Relaxed structures from a DFT study of As on O's site at the perfect basal screw dislocation in ZnO (P63mc)

They can include metastable forms and reference structures, such as a clean host or a free molecule. Learned potentials proposed many of the starting structures, and made any amorphous part.

The defect in the dipole's cell (AsO287Zn288), relaxed in r2SCAN:
576
Lattice="16.8602 -15.5683 1.6174 16.7856 15.5684 -1.618 0 0 12.941" pbc="T T T"
Zn 10.486 8.125 -0.676
O 23.589 7.444 -0.639
Zn 23.597 5.473 -0.528
O 12.344 7.494 -0.479
Zn 21.731 8.1 -0.464
O 21.73 10.075 -0.459
Zn 12.332 10.762 -0.5
O 21.73 4.878 -0.359
Zn 12.359 5.517 -0.404
O 17.973 7.483 -0.382
Zn 16.106 8.107 -0.385
O 16.108 10.083 -0.396
Zn 17.978 10.7 -0.379
O 16.107 4.89 -0.304
Zn 17.974 5.508 -0.295
O 17.967 12.675 -0.302
Zn 16.102 13.295 -0.304
O 12.338 2.286 -0.186
Zn 21.7 2.905 -0.196
O 17.957 2.289 -0.129
Zn 16.09 2.918 -0.127
O 16.128 -0.302 0.129
Zn 17.99 0.321 0.113
O 21.807 -0.281 0.176
Zn 12.378 0.327 0.198
O 3.941 2.288 0.209
Zn 30.133 2.916 0.231
Zn 16.119 -2.274 0.299
Zn 23.702 0.317 0.289
O 12.381 -2.909 0.392
Zn 21.744 -2.26 0.372
O 10.537 -0.297 0.418
Zn 7.721 2.874 0.455
Zn 23.607 -4.876 0.623
O 23.607 -2.892 0.556
Zn 10.528 -2.259 0.595
As 26.45 1.514 0.584
O 7.718 4.853 0.578
O 10.523 -5.51 0.704
Zn 26.395 5.441 0.701
O 27.345 -5.457 0.894
O 9.547 7.473 0.937
Zn 6.804 -4.854 0.984
O 6.796 -2.878 1.019
Zn 27.294 -2.115 0.956
Zn 9.552 5.491 0.992
Zn 24.53 8.094 0.971
O 24.553 4.786 1.094
O 20.782 7.482 1.15
Zn 13.293 8.122 1.128
O 13.29 10.104 1.092
O 29.134 -2.805 1.215
Zn 4.935 -2.269 1.228
O 9.492 2.254 1.249
O 13.303 4.888 1.21
O 15.157 7.492 1.23
Zn 18.914 8.104 1.235
O 18.919 10.078 1.234
Zn 15.167 10.698 1.221
Zn 20.787 10.699 1.157
O 27.36 -0.005 1.326
Zn 6.787 0.36 1.288
O 18.914 4.887 1.324
Zn 15.166 5.516 1.311
Zn 20.776 5.512 1.25
O 15.155 12.674 1.308
Zn 18.915 13.294 1.314
O 4.947 -0.296 1.433
O 20.758 2.288 1.427
Zn 13.284 2.92 1.43
Zn 24.359 2.851 1.354
O 32.961 -0.301 1.478
Zn 1.188 0.32 1.493
Zn 29.311 0.397 1.471
O 15.148 2.291 1.487
Zn 18.889 2.915 1.486
O 18.938 -0.302 1.73
Zn 15.181 0.322 1.74
O 15.202 -13.289 1.771
Zn 18.944 -12.654 1.76
O 13.323 -0.306 1.818
Zn 20.801 0.327 1.758
Zn 4.886 2.918 1.827
O 18.945 -10.682 1.925
Zn 15.21 -10.064 1.942
O 15.182 -2.9 1.916
Zn 18.928 -2.276 1.907
O 29.239 2.338 1.916
Zn 20.811 -10.061 1.999
O 15.192 -8.093 2.014
Zn 18.936 -7.468 2.005
O 18.934 -5.493 1.995
Zn 15.188 -4.872 2.011
O 20.797 -2.903 1.978
Zn 13.315 -2.275 2.007
O 24.561 -0.34 2.05
Zn 9.55 0.343 2.024
O 6.717 2.26 2.047
O 13.337 -10.69 2.053
O 20.803 -8.087 2.089
Zn 13.326 -7.472 2.113
O 13.324 -5.502 2.118
Zn 20.802 -4.881 2.063
O 24.561 -5.48 2.244
O 9.575 -2.89 2.216
Zn 24.521 -2.302 2.197
Zn 6.763 5.476 2.198
O 9.589 -8.153 2.317
Zn 24.554 -7.468 2.277
Zn 9.591 -4.86 2.318
Zn 27.403 2.967 2.331
O 27.347 4.894 2.353
Zn 26.411 -4.829 2.514
O 7.74 -5.502 2.6
O 26.405 -2.831 2.56
Zn 7.747 -2.24 2.642
O 10.509 4.869 2.609
O 23.586 7.456 2.586
Zn 10.487 8.097 2.552
Zn 23.584 5.493 2.7
O 12.354 7.49 2.746
Zn 12.363 10.676 2.737
O 3.995 -2.894 2.842
Zn 30.153 -2.272 2.838
Zn 12.362 5.512 2.826
Zn 16.105 8.102 2.847
Zn 21.723 8.103 2.767
O 16.109 10.077 2.832
O 21.728 10.077 2.774
O 7.794 -0.269 2.866
Zn 10.486 2.907 2.864
O 16.105 4.887 2.926
O 21.717 4.891 2.873
Zn 17.97 5.511 2.938
O 17.974 7.484 2.851
Zn 17.98 10.695 2.853
O 17.98 12.669 2.93
Zn 16.112 13.282 2.928
Zn 26.195 0.306 3.049
O 23.455 2.238 2.961
O 12.338 2.285 3.045
O 2.14 -0.302 3.102
O 30.194 -0.304 3.054
Zn 4.002 0.336 3.057
Zn 32.062 0.314 3.121
O 17.951 2.288 3.103
Zn 16.084 2.915 3.104
Zn 21.621 2.93 3.077
Zn 17.984 0.319 3.34
O 18.008 -13.283 3.377
Zn 16.148 -12.66 3.384
O 16.119 -0.303 3.36
O 21.676 -0.331 3.414
Zn 12.376 0.325 3.429
O 3.944 2.286 3.443
Zn 18.008 -10.062 3.542
O 17.985 -2.899 3.52
Zn 16.116 -2.275 3.531
Zn 30.192 2.928 3.534
O 16.138 -10.689 3.562
O 21.754 -10.678 3.616
O 17.996 -8.089 3.623
Zn 16.129 -7.465 3.631
O 16.125 -5.493 3.63
Zn 17.993 -4.873 3.61
O 12.38 -2.91 3.626
Zn 21.71 -2.306 3.612
Zn 23.489 0.318 3.559
Zn 12.434 -10.06 3.687
O 12.391 -8.094 3.736
Zn 21.747 -7.482 3.706
O 21.739 -5.502 3.685
Zn 12.385 -4.881 3.735
O 10.534 -0.298 3.652
Zn 7.723 2.868 3.689
O 23.578 -2.91 3.819
Zn 10.528 -2.26 3.83
O 7.718 4.848 3.812
O 23.61 -8.11 3.889
Zn 10.523 -7.486 3.934
O 10.524 -5.511 3.936
Zn 23.6 -4.891 3.867
O 26.309 2.235 3.852
Zn 26.368 5.504 3.97
O 27.352 -5.486 4.12
Zn 6.802 -4.851 4.215
Zn 27.375 -2.314 4.215
Zn 9.553 5.478 4.229
O 9.55 7.46 4.174
Zn 24.512 8.107 4.209
O 6.797 -2.875 4.252
O 24.532 4.856 4.318
O 13.311 10.059 4.343
O 27.409 -0.353 4.403
O 13.301 4.885 4.444
O 20.781 7.489 4.385
Zn 13.302 8.084 4.369
Zn 20.786 10.7 4.392
O 29.229 -2.918 4.453
Zn 4.935 -2.269 4.462
Zn 6.79 0.358 4.525
O 9.495 2.254 4.484
Zn 24.518 2.888 4.495
Zn 15.168 5.503 4.546
Zn 20.769 5.521 4.491
O 15.171 7.478 4.466
Zn 18.91 8.105 4.471
O 18.918 10.078 4.47
Zn 15.177 10.683 4.458
O 15.184 12.656 4.546
O 18.907 4.89 4.559
Zn 18.918 13.29 4.551
O 4.949 -0.296 4.667
O 33.003 -0.316 4.722
Zn 1.219 0.318 4.731
Zn 29.232 0.311 4.672
O 15.145 2.291 4.722
O 20.713 2.278 4.689
Zn 13.28 2.916 4.665
Zn 18.856 2.921 4.733
O 15.24 -13.29 5.021
Zn 18.948 -12.654 4.991
O 18.894 -0.313 4.975
Zn 15.174 0.321 4.972
Zn 20.743 0.322 5.018
O 15.18 -2.901 5.149
Zn 18.905 -2.285 5.146
O 13.316 -0.304 5.052
O 24.623 -0.29 5.15
O 29.168 2.267 5.104
Zn 4.89 2.915 5.06
O 18.945 -10.682 5.16
Zn 15.224 -10.055 5.187
Zn 20.813 -10.062 5.234
Zn 18.934 -7.471 5.24
O 18.925 -5.497 5.231
Zn 15.188 -4.873 5.246
O 20.771 -2.913 5.228
Zn 13.314 -2.273 5.24
O 13.354 -10.679 5.317
O 15.195 -8.086 5.253
O 20.802 -8.088 5.326
Zn 20.794 -4.89 5.304
Zn 9.552 0.342 5.26
O 6.722 2.26 5.284
Zn 13.327 -7.47 5.358
O 13.323 -5.499 5.357
Zn 24.553 -2.281 5.408
Zn 27.333 2.89 5.439
Zn 6.764 5.464 5.437
Zn 24.548 -7.502 5.511
O 24.546 -5.521 5.477
O 9.576 -2.889 5.451
O 9.583 -8.1 5.561
Zn 9.59 -4.863 5.551
O 27.33 4.847 5.573
O 7.734 -5.489 5.836
Zn 26.4 -4.913 5.753
O 26.379 -2.934 5.799
O 23.578 7.466 5.826
Zn 10.493 8.074 5.795
Zn 7.747 -2.242 5.878
O 10.508 4.867 5.85
Zn 23.575 5.496 5.931
Zn 26.371 0.311 5.961
O 12.361 7.474 5.992
Zn 21.718 8.109 6.007
O 21.724 10.083 6.013
Zn 12.374 10.654 5.969
O 3.999 -2.894 6.078
Zn 30.181 -2.293 6.07
O 7.795 -0.27 6.104
O 23.514 2.251 6.096
Zn 10.486 2.904 6.104
O 21.712 4.888 6.106
Zn 12.365 5.497 6.068
O 17.977 7.483 6.09
Zn 16.106 8.095 6.086
O 16.114 10.069 6.076
Zn 17.982 10.694 6.091
O 30.221 -0.325 6.246
O 16.102 4.886 6.167
Zn 17.967 5.511 6.179
O 17.986 12.667 6.169
Zn 16.119 13.282 6.166
O 2.154 -0.307 6.345
Zn 4.013 0.335 6.296
Zn 32.071 0.312 6.338
O 12.341 2.288 6.286
O 17.933 2.288 6.349
Zn 16.069 2.915 6.347
Zn 21.674 2.921 6.282
O 18.03 -13.285 6.617
Zn 16.177 -12.654 6.633
O 16.096 -0.306 6.599
O 21.726 -0.318 6.619
Zn 17.952 0.32 6.583
Zn 12.38 0.326 6.669
Zn 23.56 0.335 6.7
O 3.958 2.285 6.681
Zn 30.146 2.899 6.705
O 16.151 -10.686 6.804
Zn 18.018 -10.058 6.781
Zn 17.989 -4.878 6.848
O 17.971 -2.905 6.763
Zn 16.105 -2.277 6.77
Zn 21.717 -2.296 6.836
O 21.753 -10.681 6.851
Zn 12.4 -10.065 6.929
O 17.998 -8.086 6.861
Zn 16.13 -7.466 6.873
Zn 21.751 -7.485 6.942
O 16.12 -5.494 6.868
O 21.742 -5.506 6.92
O 12.383 -2.902 6.863
O 10.537 -0.296 6.889
Zn 7.721 2.87 6.93
O 12.382 -8.098 6.975
Zn 12.388 -4.872 6.973
O 23.584 -2.899 7.017
O 26.301 2.149 7.016
O 23.608 -8.124 7.13
Zn 23.601 -4.882 7.087
Zn 10.528 -2.258 7.065
O 7.719 4.851 7.055
Zn 10.524 -7.463 7.18
O 10.525 -5.493 7.176
Zn 26.368 5.49 7.182
O 27.363 -5.512 7.367
Zn 27.385 -2.365 7.397
O 27.473 -0.4 7.421
O 9.552 7.466 7.422
Zn 24.515 8.108 7.442
Zn 6.799 -4.847 7.454
O 6.795 -2.871 7.49
O 24.534 4.84 7.544
Zn 9.554 5.482 7.471
O 20.778 7.487 7.623
Zn 13.302 8.084 7.613
O 13.31 10.061 7.594
Zn 20.783 10.703 7.632
O 29.241 -2.94 7.681
Zn 4.932 -2.269 7.701
O 9.495 2.255 7.723
Zn 24.519 2.869 7.674
O 13.303 4.887 7.691
Zn 20.767 5.517 7.723
O 15.172 7.479 7.707
Zn 18.909 8.105 7.711
O 18.915 10.079 7.712
Zn 15.178 10.683 7.696
Zn 6.79 0.358 7.763
O 18.906 4.888 7.796
Zn 15.171 5.504 7.79
O 15.183 12.656 7.783
Zn 18.912 13.293 7.793
O 4.948 -0.297 7.912
Zn 29.268 0.282 7.863
O 20.731 2.28 7.893
Zn 13.281 2.918 7.909
O 33.003 -0.315 7.952
Zn 1.22 0.318 7.965
O 15.145 2.293 7.97
Zn 18.87 2.918 7.96
O 15.217 -13.289 8.238
Zn 18.966 -12.65 8.23
O 18.891 -0.315 8.196
Zn 15.179 0.323 8.224
Zn 20.738 0.322 8.207
O 13.32 -0.301 8.294
O 24.589 -0.305 8.326
O 29.171 2.238 8.306
Zn 4.891 2.919 8.304
O 18.953 -10.679 8.398
Zn 15.209 -10.063 8.417
O 15.18 -2.899 8.394
O 20.775 -2.917 8.448
Zn 18.91 -2.287 8.377
O 13.344 -10.706 8.538
Zn 20.82 -10.06 8.471
O 15.19 -8.092 8.489
Zn 18.937 -7.47 8.478
O 18.926 -5.496 8.468
Zn 15.188 -4.871 8.486
Zn 20.796 -4.892 8.536
Zn 13.314 -2.27 8.481
Zn 9.552 0.343 8.497
O 6.721 2.259 8.523
O 20.805 -8.087 8.563
Zn 13.326 -7.469 8.591
O 13.324 -5.499 8.593
Zn 24.541 -2.297 8.623
Zn 27.339 2.877 8.577
Zn 24.55 -7.501 8.742
O 24.548 -5.521 8.698
O 9.576 -2.883 8.688
Zn 6.766 5.481 8.677
O 9.582 -8.111 8.794
Zn 9.588 -4.854 8.79
O 27.33 4.823 8.787
Zn 26.391 0.271 8.863
Zn 26.4 -4.905 8.98
O 26.378 -2.922 9.008
Zn 10.487 8.111 9.038
O 7.735 -5.488 9.072
Zn 7.745 -2.24 9.116
O 10.51 4.871 9.089
Zn 23.574 5.496 9.148
O 23.58 7.465 9.058
O 12.351 7.494 9.235
Zn 21.719 8.107 9.241
O 21.725 10.081 9.248
Zn 12.368 10.68 9.206
O 3.993 -2.891 9.317
Zn 30.179 -2.3 9.297
O 7.796 -0.269 9.341
O 23.51 2.259 9.297
Zn 10.485 2.909 9.342
O 21.713 4.887 9.339
Zn 12.361 5.515 9.308
O 17.975 7.483 9.33
Zn 16.106 8.102 9.327
O 16.106 10.078 9.322
Zn 17.977 10.698 9.33
O 16.11 4.886 9.408
Zn 17.976 5.509 9.421
O 17.969 12.673 9.409
Zn 16.1 13.286 9.41
O 30.217 -0.331 9.471
Zn 4.001 0.337 9.535
O 12.337 2.288 9.524
Zn 21.661 2.922 9.501
O 2.138 -0.303 9.591
Zn 32.069 0.31 9.566
O 17.958 2.285 9.586
Zn 16.091 2.914 9.586
O 18.033 -13.285 9.843
Zn 16.181 -12.653 9.839
O 16.125 -0.301 9.84
O 21.658 -0.334 9.822
Zn 17.993 0.316 9.833
Zn 23.471 0.332 9.833
Zn 12.378 0.328 9.908
O 3.946 2.288 9.918
Zn 30.197 2.917 9.864
O 16.15 -10.685 10.03
Zn 18.018 -10.057 10.015
O 17.987 -2.897 10.006
Zn 16.117 -2.274 10.008
O 21.758 -10.676 10.091
Zn 12.396 -10.069 10.145
O 18 -8.085 10.098
Zn 16.132 -7.466 10.104
O 16.127 -5.493 10.104
Zn 17.994 -4.872 10.087
O 12.381 -2.905 10.101
Zn 21.717 -2.304 10.061
O 10.537 -0.296 10.127
O 12.379 -8.103 10.205
Zn 21.748 -7.483 10.181
O 21.736 -5.504 10.159
Zn 12.386 -4.874 10.208
O 23.579 -2.93 10.227
O 26.283 2.191 10.184
Zn 7.721 2.875 10.166
Zn 23.602 -4.904 10.314
Zn 10.528 -2.258 10.304
O 7.72 4.854 10.289
O 23.613 -8.102 10.374
Zn 10.521 -7.469 10.412
O 10.524 -5.499 10.411
Zn 26.374 5.473 10.398
O 27.447 -0.372 10.463
O 27.349 -5.468 10.617
Zn 27.372 -2.336 10.605
Zn 6.8 -4.852 10.693
O 6.795 -2.875 10.727
Zn 9.553 5.494 10.704
O 9.549 7.476 10.654
Zn 24.517 8.09 10.681
O 24.53 4.863 10.774
O 13.288 10.101 10.843
O 29.224 -2.908 10.915
Zn 4.933 -2.269 10.937
Zn 24.478 2.911 10.878
O 13.303 4.89 10.923
O 15.158 7.49 10.941
O 20.784 7.483 10.86
Zn 13.293 8.12 10.854
Zn 18.916 8.105 10.946
O 18.918 10.08 10.945
Zn 15.163 10.701 10.935
Zn 20.786 10.7 10.868
Zn 6.787 0.36 10.997
O 9.491 2.255 10.958
O 18.922 4.882 11.034
Zn 15.167 5.514 11.021
Zn 20.784 5.513 10.966
O 15.139 12.681 11.025
Zn 18.913 13.295 11.025
O 4.946 -0.296 11.145
Zn 29.233 0.3 11.061
O 20.769 2.271 11.136
Zn 13.284 2.922 11.141
O 32.965 -0.31 11.205
Zn 1.19 0.317 11.207
O 15.148 2.293 11.2
Zn 18.902 2.908 11.198
O 18.949 -0.301 11.449
O 15.252 -13.293 11.45
Zn 18.949 -12.655 11.471
O 24.362 -0.367 11.465
O 13.325 -0.303 11.527
Zn 15.183 0.324 11.453
Zn 20.822 0.309 11.492
Zn 26.073 0.486 11.459
O 29.305 2.25 11.481
Zn 4.888 2.921 11.537
O 18.948 -10.683 11.634
Zn 15.217 -10.06 11.647
O 15.183 -2.9 11.626
Zn 18.929 -2.275 11.618
Zn 20.814 -10.061 11.708
O 15.192 -8.091 11.722
Zn 18.938 -7.464 11.714
O 18.937 -5.488 11.705
Zn 15.188 -4.873 11.719
O 20.801 -2.892 11.703
Zn 13.317 -2.272 11.715
Zn 9.55 0.344 11.732
Zn 27.495 2.868 11.72
O 13.347 -10.695 11.752
O 20.803 -8.087 11.8
Zn 13.325 -7.475 11.822
O 13.324 -5.504 11.826
Zn 20.804 -4.872 11.778
Zn 24.512 -2.312 11.841
O 6.717 2.259 11.756
O 24.569 -5.472 11.944
O 9.574 -2.89 11.924
Zn 6.766 5.488 11.908
O 9.586 -8.128 12.026
Zn 24.558 -7.463 11.984
Zn 9.586 -4.862 12.027
O 27.334 4.794 12.003
Zn 26.411 -4.809 12.23
O 7.736 -5.503 12.308
O 26.398 -2.789 12.274
Zn 7.746 -2.241 12.35
O 10.509 4.87 12.319
Zn 30.139 -2.265 12.543
O 3.992 -2.893 12.551
O 7.795 -0.269 12.574
O 23.577 2.286 12.569
Zn 10.486 2.909 12.573
O 30.108 -0.285 12.738
O 2.135 -0.302 12.819
Zn 3.998 0.337 12.767
Zn 32.006 0.314 12.808
O 18.008 -13.285 13.085
Zn 16.147 -12.663 13.092
Zn 18.009 -10.061 13.249
O 17.989 -2.895 13.234
O 16.141 -10.692 13.267
O 21.758 -10.674 13.325
O 17.997 -8.088 13.33
Zn 16.131 -7.465 13.339
O 16.128 -5.493 13.337
Zn 17.994 -4.869 13.319
Zn 12.409 -10.072 13.372
O 12.381 -8.109 13.438
Zn 21.751 -7.478 13.413
O 21.751 -5.498 13.391
Zn 12.384 -4.878 13.441
O 23.616 -8.095 13.601
Zn 10.52 -7.481 13.646
